DFT results

[LAK on r²SCAN geometries] InGaZnO₄ in a low-density amorphous state at 5.24 g/cm³, In atom (with a share of the trapped electrons; neighbours O at 2.11, 2.15, 2.29 and 2.42 Å; nearest metal Zn at 2.61 Å; 2.18 Å from the defect) at an O vacancy holding one H (charge -1; as H on metal; the missing O was bonded to 1 In, 1 Ga and 1 Zn; nearest metals Zn at 1.5 Å, Ga at 1.9 Å, In at 2.2 Å, Zn at 2.7 Å and In at 3.1 Å) (remark: such values missed their lab check, which had only other elements; a learned potential made the glass; metals trap two of the electrons, and in HSE06 such forms are almost never as stable as charge +1): quadrupole coupling constant C_Q of ¹¹⁵In = -403 MHz, EFG asymmetry parameter η = 0.28